Simulation summary

| crystal | system | method | remark | result |
|---|---|---|---|---|
| β-phase Si<sub>3</sub>N<sub>4</sub>(0001) at coverages of 6.0 NH<sub>2</sub> nm⁻² and 6.0 NH nm⁻² | reaction N-H* + SiMe4 → N-SiMe3* + CH4 (first ligand exchange), 1.50 nm² supercell | transition-state theory on HSE06-D3(BJ)//r2SCAN+rVV10 | r2SCAN+rVV10 missed its lab check on barriers | common logarithm of the rate coefficient in s⁻¹ for reaction from the adsorbed state at T = 100 °C -17.8; common logarithm of the rate coefficient in s⁻¹ for reaction from the adsorbed state at T = 200 °C -11.4; common logarithm of the rate coefficient in s⁻¹ for reaction from the adsorbed state at T = 300 °C -7.3; common logarithm of the rate coefficient in s⁻¹ for reaction from the adsorbed state at T = 400 °C -4.4 |
| clean AlN(0001)-2×2 with Al adatoms | reaction PH3(g) → PH2* + H* (dissociative adsorption; PH2 goes to the Al rest atom and H to the Al adatom) at an adatom and the nearest rest atom (bare Al and bare Al), 1.00 nm² cell | transition-state theory on HSE06-D3(BJ)//r2SCAN+rVV10 | r2SCAN+rVV10 missed its lab check on barriers; a lower path may exist; one fragment hasn't reached its own site | common logarithm of the rate coefficient in s⁻¹ for reaction from the adsorbed state at T = 1100 °C 10.8; common logarithm of the rate coefficient in s⁻¹ for reaction from the adsorbed state at T = 1350 °C 11.2; common logarithm of the rate coefficient in s⁻¹ for reaction from the adsorbed state at T = 1600 °C 11.5 |
| hydroxylated monoclinic HfO<sub>2</sub> (001) with a bridging OH density of 7.6 nm⁻² | reaction O-H* + O-SiH3* → (O)2SiH2* + H2 (later ligand exchange; following O-H* + SiH3(NiPr2) → O-SiH3* + HNiPr2; the grafted Si is bonded to one O of the surface), 1.06 nm² supercell | transition-state theory on rev-vdW-DF2//r2SCAN+rVV10 | r2SCAN+rVV10 missed its lab check on barriers; may be largely strain | decadic logarithm of the unimolecular rate constant in s⁻¹ for barrier crossing at 100 °C 2.1; decadic logarithm of the unimolecular rate constant in s⁻¹ for barrier crossing at 200 °C 4.2; decadic logarithm of the unimolecular rate constant in s⁻¹ for barrier crossing at 300 °C 5.5; decadic logarithm of the unimolecular rate constant in s⁻¹ for barrier crossing at 400 °C 6.4 |
| a-SiO<sub>2</sub> surface at a coverage of 4.1 F nm⁻² | etch step (*O)2SiF2 + CF3(g) → (*O)SiF2(CF3) + *O• (CF3• breaking the Si-O back bond, from the Si side), starting coordination of one Si at the site: 2 F at 1.56, 1.58 Å + 2 O at 1.60, 1.61 Å, scissile bond 1.61 Å, A<sub>cell</sub> = 1.45 nm² | transition-state theory on r2SCAN+rVV10 | this method missed its lab check on barriers; a lower path may exist; one patch of a glass that a learned potential made; one site of one small amorphous model; semilocal DFT tends to lower or remove radicals' barriers; the surface is metastable, as it has a lower form | common logarithm of the rate coefficient in s⁻¹ for crossing the barrier from the adsorbed state at 25 °C -35.8; common logarithm of the rate coefficient in s⁻¹ for crossing the barrier from the adsorbed state at 250 °C -15.3; common logarithm of the rate coefficient in s⁻¹ for crossing the barrier from the adsorbed state at 600 °C -4.4 |
| hydroxylated alpha-Al<sub>2</sub>O<sub>3</sub> (0001) surface with 15.3 bridging OH groups per square nanometre | reaction O-H* + O-AlBr2* → (O)2AlBr* + HBr (later ligand exchange; following O-H* + AlBr3 → O-AlBr2* + HBr; the grafted Al is bonded to one O and two OH of the surface), 1.37 nm² surface cell | transition-state theory on rev-vdW-DF2//r2SCAN+rVV10 | r2SCAN+rVV10 missed its lab check on barriers; the products lie above the transition state | common logarithm of the reaction rate constant over the barrier (s⁻¹) at T = 100 °C 8.9; common logarithm of the reaction rate constant over the barrier (s⁻¹) at T = 200 °C 9.7; common logarithm of the reaction rate constant over the barrier (s⁻¹) at T = 300 °C 10.2; common logarithm of the reaction rate constant over the barrier (s⁻¹) at T = 400 °C 10.6 |
| otherwise bare InP(110) | reaction CH3* → CH2* + H* (decomposition of an adsorbed fragment; the group's H moves to a surface P atom that is three or more bonds from its site, and its C atom bonds to a surface In atom that is two bonds from its site) at two bonded surface atoms (In-CH3 and P-H), 1.47 nm² surface cell | transition-state theory on ωB97M-V//r2SCAN+rVV10 | r2SCAN+rVV10 missed its lab check on barriers | common logarithm of the reaction rate constant over the barrier (s⁻¹) at T = 400 °C -11.1; common logarithm of the reaction rate constant over the barrier (s⁻¹) at T = 550 °C -6.8; common logarithm of the reaction rate constant over the barrier (s⁻¹) at T = 700 °C -3.8 |
| Si<sub>0.5</sub>Ge<sub>0.5</sub>(100)-(2×1):Cl (one Cl per dimer atom) | etch step (*Ge)2GeCl2 → the surface without it + GeCl2(g) (GeCl2 leaving; once the site has reacted with 1 HCl), at the Ge that starts bonded to Cl at 2.17, Cl at 2.18, Ge at 2.45 and Ge at 2.46 Å, whose 2.45 Å bond breaks, whose 2.46 Å bond breaks, 1.22 nm² cell | transition-state theory on rev-vdW-DF2//r2SCAN+rVV10 | r2SCAN+rVV10 missed its lab check on barriers; includes the strain of a crowded layer; one random arrangement of the alloy; the products lie above the transition state | decadic logarithm of the rate coefficient in s⁻¹ for passage over the barrier at 25 °C -1.3; decadic logarithm of the rate coefficient in s⁻¹ for passage over the barrier at 250 °C 5.5; decadic logarithm of the rate coefficient in s⁻¹ for passage over the barrier at 600 °C 9.2 |
| Ge(111), with one H on each top Ge atom | etch step (*Ge)SiBr3 → *GeBr + SiBr2(g) (SiBr2 leaving), 1.25 nm² cell | transition-state theory on HSE06-D3(BJ)//r2SCAN+rVV10 | r2SCAN+rVV10 missed its lab check on barriers; the products lie above the transition state; the saddle may be that of another motion | decadic logarithm of the rate coefficient in s⁻¹ for passage over the barrier at 25 °C -16.6; decadic logarithm of the rate coefficient in s⁻¹ for passage over the barrier at 250 °C -3.7; decadic logarithm of the rate coefficient in s⁻¹ for passage over the barrier at 600 °C 3.2 |
| (100) facet of HfF<sub>4</sub> | ligand transfer F* + AlCl(CH3)2 → Cl* + AlF(CH3)2, which hands Cl to a top Hf atom (originally bonded to 6 F; already with 1 Cl in place of as many F), 1.52 nm² surface cell | transition-state theory on ωB97M-V//r2SCAN+rVV10 | r2SCAN+rVV10 missed its lab check on barriers; a higher saddle may lie on the way; a lower path may exist; the products lie above the transition state; the saddle may be that of another motion | log10 of the unimolecular rate constant in s⁻¹ at 150 °C, adsorbed state to transition state 4.0; log10 of the unimolecular rate constant in s⁻¹ at 250 °C, adsorbed state to transition state 5.8; log10 of the unimolecular rate constant in s⁻¹ at 350 °C, adsorbed state to transition state 7.0 |
| LaF3(0001) | ligand transfer F* + AlCl2(CH3) → Cl* + AlFCl(CH3), which hands Cl to a top La atom (originally bonded to 9 F), 1.33 nm² cell | transition-state theory on ωB97M-V//r2SCAN+rVV10 | r2SCAN+rVV10 missed its lab check on barriers; a higher saddle may lie on the way; a lower path may exist; other bonds change too; the products lie above the transition state | log10 of the unimolecular rate constant in s⁻¹ at 150 °C, adsorbed state to transition state 2.2; log10 of the unimolecular rate constant in s⁻¹ at 250 °C, adsorbed state to transition state 4.1; log10 of the unimolecular rate constant in s⁻¹ at 350 °C, adsorbed state to transition state 5.4 |
| bixbyite In<sub>2</sub>O<sub>3</sub>(111) ALD starting surface with 3.4 bridging hydroxyls (OH) per nm² | reaction O-H* + InMe2(OiPr) → O-InMe(OiPr)* + CH4 (first ligand exchange), 1.78 nm² surface cell | transition-state theory on rev-vdW-DF2//r2SCAN+rVV10 | r2SCAN+rVV10 missed its lab check on barriers | log10 of the rate coefficient in s⁻¹ for crossing the barrier out of the adsorbed state at 100 °C -3.9; log10 of the rate coefficient in s⁻¹ for crossing the barrier out of the adsorbed state at 200 °C -0.3; log10 of the rate coefficient in s⁻¹ for crossing the barrier out of the adsorbed state at 300 °C 2.1; log10 of the rate coefficient in s⁻¹ for crossing the barrier out of the adsorbed state at 400 °C 3.8 |